DFT results

* Sr2CuZn2Sb3 [P63/mmc]: r2SCAN+rVV10 V/N 26.4 Å³/atom
* CoPdPt2 [R-3m]: DFT-r2SCAN V/N 14.3 Å³/atom